DFT results

Within rev-vdW-DF2, Zn(C2H5)(acac)* on Ru(0001) (acac: acetylacetonate) is found to have a ΔZPE of adsorption of -0.11 eV, a Bader charge on the adsorbate (net) of -0.43 e, a ΔWF on adsorption, 1.59 nm² per adsorbate of -0.86 eV and a highest adsorbate normal-mode frequency (harmonic approximation) of 3061 1/cm.

the aqueous [RuO2F(OH)2]⁻ ion (trigonal-bipyramidal geometry, singlet state) was studied in ωB97M-V/SMD//B3LYP-D4 with no outer waters (remark: a closed shell was kept, though an open one is lower), where its HOMO energy level (E_HOMO) equals -9.733 eV, its ε_LUMO (orbital may be diffuse) equals -1.597 eV, its ΔE_solv (continuum model) equals -256.0 kJ mol⁻¹ and its molecular dipole moment referenced to the center of mass equals 3.34 D.